DFT results

1. O3-NaScO2 in #166: PBEsol theoretical band gap 4.04 eV
2. w-boron nitride in #186: PBE theoretical band gap 5.28 eV [lab value: BN (hexagonal, P63/mmc): band gap 5.97 eV (single crystal)]
3. rubidium sodium bromide RbNa3Br4 in #221: HSE06@PBE theoretical band gap 4.87 eV
4. AlBP2 in #115, +2% [100] uniaxial strain, lateral dimensions fixed: LDA (VWN) theoretical band gap 0.46 eV
5. Be4Te3Se in #215: PBE0@PBE theoretical band gap 3.26 eV
6. HfWVC3 in P3m1: PBE theoretical band gap 0.00 eV
7. SiSn in #186, under biaxial strain of +0.75% in the (0001) plane: PBE0 theoretical band gap 1.37 eV
8. AlBPSb in #156, P = 9 GPa: PBE0 theoretical band gap 1.81 eV